Calculated properties

monoclinic Y2SiO5(10-1)/cubic MgSe2(100) stack / r2SCAN+rVV10 with HSE06 band edges / valence band lineup (Y2SiO5 measured from MgSe2) -3.18 eV / conduction band lineup (Y2SiO5 measured from MgSe2) 0.713 eV